Computed values

Q: What does DFT (r2SCAN) give for MgZrInB₃ in R3̄m?
A: The volume is 13.2 Å³ per atom.

Task: estimate the DFT (PBEsol) result for NaB₉As₂P₈ in C222.
Answer: volume 12.8 Å³ per atom

Q: What does DFT (r2SCAN) give for Ba2Ag2O5 in Pbam?
A: The volume is 15.5 Å³ per atom.

Task: estimate the DFT (PBEsol) result for ZnReSiO₂N₂ in Cm.
Answer: volume 9.9 Å³ per atom

Q: What does DFT (r2SCAN) give for MnAlSi in Fdd2?
A: The volume is 11.9 Å³ per atom.

Q: What does HSEsol give for BiSbClF₇ in P1̄?
A: The volume is 22.0 Å³ per atom.

Task: estimate the DFT (r2SCAN) result for Cs₂Cd₃S₄ in Ibam.
Answer: volume 30.4 Å³ per atom

Task: estimate the DFT (r2SCAN) result for Cu5Hg2BeGe2Te10 in I-4.
Answer: volume 27.6 Å³ per atom

Q: What does DFT (PBEsol) give for Ba₃NiNb₂O₉ in P6₃/mmc?
A: The volume is 13.7 Å³ per atom.

Task: estimate the r2SCANh result for Mg₁₁PdW₁₂O₄₈ in P2.
Answer: volume 10.9 Å³ per atom

Q: What does DFT (r2SCAN) give for TiAsS₂ in P3̄m1?
A: The volume is 21.7 Å³ per atom.

Q: What does DFT (r2SCAN) give for NaY₇Si₈ in Pmmn?
A: The volume is 21.9 Å³ per atom.